Computed values

## Ni<sub>2</sub>PdCo<sub>3</sub> (11-20) surface (P3m1), 7.6 Å thick layer
SOGGA results
magnetization M: 1.17 μB per atom

## MoFe<sub>2</sub> (10-10) surface (P6<sub>3</sub>/mmc), 4.0 Å thick layer
PBEsol+SOC results
magnetization M: 1.22 μB per atom

## In<sub>4</sub>Rh<sub>5</sub>Mn (110) surface (P4/mmm), 6.7 Å thick layer
hybrid DFT (HSE06) results
magnetization M: 0.51 μB per atom

## Mn<sub>3</sub>Ca<sub>2</sub>O<sub>8</sub> (C2/m)
hybrid DFT (HSE06) results
remark: not the ground state
magnetization M: 0.69 μB per atom

## Ga<sub>5</sub>Co<sub>4</sub>Rh (110) surface (P4/mmm), 8.2 Å thick layer
hybrid DFT (HSE06) results
magnetization M: 0.61 μB per atom

## NiPt<sub>2</sub>Fe, slab model of the (100) surface, ca. 9 Å thick, outermost iron exchanged for manganese
DFT (r2SCAN) results
magnetization M: 1.30 μB per atom

## Ga<sub>2</sub>CoIr (P4/mmm)
HISS results
magnetization M: 0.27 μB per atom

## rock salt USb
PBEsol+SOC results
magnetization M: 1.07 μB per atom

## CrCoS<sub>2</sub>Br<sub>2</sub> (P2<sub>1</sub>/m), 2D form, 1-layer slab
rev-vdW-DF2 results
magnetization M: 0.50 μB per atom

## BiMnO<sub>4</sub> (I4<sub>1</sub>/amd)
HISS results
magnetization M: 0.33 μB per atom

## AlNiS<sub>2</sub> (110) surface (I-42d), 7.3 Å thick layer
DFT (LDA) results
magnetization M: 0.23 μB per atom

## Co<sub>3</sub>FeY<sub>2</sub> (10-10) surface (P6<sub>3</sub>/mmc), 4.4 Å thick layer
hybrid DFT (HSE06) results
remark: doubtful: the cells may be in different spin or electronic states, so their differences needn't come from the stated change
magnetization M: 1.17 μB per atom

## ZnPt<sub>3</sub>Ti<sub>2</sub> (100) surface (C2/m), 8.2 Å thick layer
DFT-PBEsol results
magnetization M: 0.06 μB per atom

## TiCu2F8 (P-3m1)
DFT (LDA) results
magnetization M: 0.03 μB per atom

## NiPt<sub>3</sub>, slab model of the (100) surface, ca. 8 Å thick, outermost nickel exchanged for cobalt
hybrid DFT (HSE06) results
magnetization M: 0.66 μB per atom

## FeTa<sub>5</sub> (P4/mmm)
r2SCAN+rVV10 results
magnetization M: 0.09 μB per atom

## Ni<sub>6</sub>PtCo<sub>2</sub> (C2/m)
DFT (LDA) results
magnetization M: 0.83 μB per atom

## MoCoSi (F-43m), (110) surface, 5.8 Å film
DFT-PBEsol results
magnetization M: 0.00 μB per atom

## Al<sub>3</sub>CoRu<sub>2</sub> (11-20) surface (P-3m1), 10.4 Å thick layer
hybrid DFT (HSE06) results
magnetization M: 0.21 μB per atom

## BaFeRhAs2 (I-4m2), (100) surface, 6.0 Å film
WC results
magnetization M: 0.41 μB per atom

## NiCrSrP<sub>2</sub> (100) surface (I-4m2), 11.4 Å thick layer
DFT (r2SCAN) results
magnetization M: 0.42 μB per atom

## AlCuCoIr (110) surface (F-43m), 8.2 Å thick layer
DFT-PBEsol results
magnetization M: 0.36 μB per atom

## BaCoO2 (P3121), (10-10) surface, 11.5 Å film
DFT-PBEsol results
magnetization M: 0.75 μB per atom

## Ir<sub>2</sub>Fe<sub>2</sub>O<sub>7</sub> (Fd-3m)
DFT (LDA) results
remark: not the ground state
magnetization M: 0.66 μB per atom